β-Si<sub>3</sub>N<sub>4</sub> (0001) with surface densities of 6.0 nm⁻² for NH<sub>2</sub> and 6.0 nm⁻² for NH, Cl atom (in Cl2Si; bonded to Si; one of 2 alike) of the adsorbed product of the step N-SiCl3* + H → N-SiCl2* + HCl (earlier: SiCl4 binds at N-H and loses Cl as HCl), adsorption density 0.67 nm⁻²
functional: r2SCAN on r2SCAN+rVV10 geometries
remark: the product may have lower forms
Bader charge on Cl in the ground state: -0.76 e
Bader charge of Cl with the core hole (hole charge included): -0.01 e
adsorbate Bader electron gain in the core-hole state (overstates charge transfer): 0.25
range of initial-state Cl 2p3/2 core-level shifts among like atoms (max − min): 0.07 eV

gas-phase reaction Fe(dmp)2 → Fe(dmp) + dmp, dmp: 3-dimethylaminopropyl
functional: r2SCAN-D4//PBE0-D3(BJ)
remark: not checked against measurements; a ground state's spin is unsure
bond dissociation energy at 298 K (as an enthalpy): 297.0 kJ mol⁻¹

copper (Cu) (Fm-3m), In impurity on the (111) surface, substitutional In on a first-layer Cu site at the terrace center, unreconstructed (557) with {100}-microfaceted (A) steps, terrace width 12.4 Å, In spacing 7.6 Å parallel to the step
functional: DFT-PBEsol
height relative to the unrelaxed terrace: 0.58 Å
shortest In-Cu interatomic distance: 2.63 Å

diamond cubic Si (Fd-3m), S on Si's site next to Sn on Si's site, net spin 1 μB at charge +1 and 0 μB at charge 0
functional: DFT-HSE06
mass-weighted displacement ΔQ between charge states +1 and 0: 0.39 amu^½ Å
largest single-atom relaxation between charge states +1 and 0: 0.02 Å

Si at the coincidence interface of Rh(111) with Si-terminated 3C-SiC(111), minimum-energy site, areal solute density 1/0.75 nm⁻², commensurate 4:3 surface cells, θ = 30°, ε(SiC) = 0.7%, 0.7%
functional: DFT-r2SCAN
remark: an idealized interface, with no sites tried inside the SiC
shortest Si-Rh distance from the solute: 2.47 Å
shortest Si-C distance from the solute: 3.14 Å
nearest Si neighbor distance of the Si solute: 3.15 Å
Q<sub>Bader</sub>(Si solute): 0.76 e
Hirshfeld magnetic moment of the Si solute: 0.00 Bohr magnetons
Si solute Voronoi volume: 13.7 Å3

gaseous SnMe2(OMe), name: methoxodimethyltin
functional: PBE0-D3(BJ)//ωB97X-D3(BJ)
remark: not checked against measurements
ionization energy without geometry relaxation: 7.42 eV
AIE: 6.51 eV
vertical electron affinity EA_v: 1.19 eV
adiabatic electron affinity (AEA): 1.84 eV
vertical detachment energy of the anion: 2.36 eV

gallium monoarsenide (GaAs) (F-43m), twinned slab bounded by two (111) twin boundaries three interplanar spacings apart, for the pair of bounding faces
functional: DFT-r2SCAN
remark: not checked against measurements
fault energy per unit area: 50.4 mJ/m²
unrelaxed fault energy: 52.2 mJ/m²

wurtzite-structure AlN containing 6.25 at.% zinc and 2.08 at.% tungsten relative to total cations, fully relaxed, single Al<sub>44</sub>Zn<sub>3</sub>WN<sub>48</sub> SQS, single domain
functional: DFT-r2SCAN
remark: not checked against measurements
C11: 386 GPa
C12: 137 GPa
C13: 105 GPa
C33: 350 GPa
C44: 114 GPa

non-crystalline HfO<sub>2</sub> with 6.7 surface OH groups per square nanometer, reaction O-H* + HfCl4 → O-HfCl3* + HCl at a full inhibitor layer of trimethoxy(propyl)silane (bound by Si(nPr)(OMe)3 + H* → SiC5H13O2* + CH4O; 2.5 per nm²), in-plane cell area 1.19 nm², pressure of the gas 10 Pa
functional: transition-state theory on r2SCAN+rVV10
remark: not checked against measurements; from a constrained structure, not a true saddle; one patch of a glass that a learned potential made; the true top may be higher; with estimated vibrations
log10 of the site-normalised net rate (s⁻¹) at 150 °C, parallel reactions not considered: -6.6
log10 of the site-normalised net rate (s⁻¹) at 250 °C, parallel reactions not considered: -5.6
log10 of the site-normalised net rate (s⁻¹) at 350 °C, parallel reactions not considered: -4.9

binding of the C<sub>2</sub>H<sub>3</sub>O<sub>2</sub>⁻ anion to [Cd(H<sub>2</sub>O)<sub>7</sub>]²⁺ yielding [Cd(C<sub>2</sub>H<sub>3</sub>O<sub>2</sub>)(H<sub>2</sub>O)<sub>6</sub>]⁺ + H<sub>2</sub>O in water, ligand, in any protonation state: acetate
functional: ωB97M-V/C-PCM//B3LYP-D4 with no outer waters
remark: the same calculation in ωB97M-V/SMD missed its lab check
log K for binding at 25 °C: 10.6

wurtzite-structure Al<sub>0.75</sub>Sc<sub>0.25</sub>N containing 4.17 at.% calcium and 4.17 at.% zirconium relative to total cations, stress-free, one Al<sub>32</sub>Sc<sub>12</sub>Zr<sub>2</sub>Ca<sub>2</sub>N<sub>48</sub> SQS, homogeneous ferroelectric reversal along the path through the layered-hexagonal nonpolar reference
functional: r2SCAN+rVV10
remark: this method missed its lab check; real films switch at far lower fields
forward intrinsic coercive field (maximum-slope estimate from the switching path): 14.6 MV/cm
intrinsic coercive field from the maximum slope of the switching path, backward: 12.5 MV/cm

transition state for gas-phase ligand exchange between TiI₄ and TiCl₄ to give TiClI₃ and TiCl₃I, singlet path, step 2 of 2
functional: ωB97X-D3(BJ)
absolute value of the imaginary frequency: 48 cm⁻¹
net charge of the first reactant fragment from Hirshfeld population analysis: 0.06 e

third transition state in the aqueous cleavage of the Si-O bond of SiF3-OSi(OH)3 (a cluster model of SiO2) by HF with HCl, 3 further explicit waters, etchant at 1 mol/L, its parts already together, associative path; at this point: H transfer
functional: ωB97M-V/SMD//B3LYP-D4
WBI of the Si–O bond to the leaving group: 0.44
IAO atomic charge at the Si centre: 2.00 e
IAO partial charge of the leaving oxygen atom: -0.92 e

bare (0001)-oriented ruthenium surface, ordered monolayer of the alcohol C8H18O (R-OH → RO* + ½ H2, R = octyl)
functional: BEEF-vdW on rev-vdW-DF2 geometries
remark: not checked against measurements; a small difference, which magnifies errors
ΔE per added molecule (3.97 → 4.54 molecules/nm², ΔE < 0 favorable): -0.6 eV
ΔE per added molecule (4.54 → 5.29 molecules/nm², ΔE < 0 favorable): -0.4 eV

gaseous AsH2Me, name: methylarsine
functional: binary-encounter-Bethe (BEB) theory on Hartree-Fock orbitals with an ωB97M-V threshold
remark: not checked against measurements
maximum total electron-impact ionization cross section: 7.78 Å²
position of the maximum in the electron ionisation cross-section: 63 eV

gaseous BH3(OMe2)⁻, doublet, in loosely held pieces, anion of: (dimethyl ether)trihydridoboron
functional: ωB97X-D3(BJ)
remark: the ion is at best metastable
B partial atomic charge (Hirshfeld): -0.44 e
spin population (Hirshfeld) of the boron atom: 0.77